DFT results

According to r2SCAN, RhFe4Ti (F-43m) has a Fe–Fe nearest-neighbor distance of 2.39 Å, a nearest-neighbour bond length d(Fe–Rh) of 2.81 Å and a nearest-neighbour bond length d(Ti–Fe) of 2.81 Å.